First-principles data

formula  space group  theory  atomic volume [Å³/atom]
LiPa3O8  No. 139  r2SCAN meta-GGA  12.6
Ti3HgC2  No. 194  r2SCAN meta-GGA  13.2
MgAl2Se4  I-4  r²SCAN+rVV10  25.1
ScIn7Ge7O24(CO4)  No. 1  r2SCAN meta-GGA  12.4
K4In2O5  No. 14  r2SCAN meta-GGA  18.8
BeCo23O24  No. 1  HSE06 hybrid DFT  11.6
ReIrAl3  No. 141  r2SCAN meta-GGA  13.9
ThHf2O6  No. 12  r2SCAN meta-GGA  14.5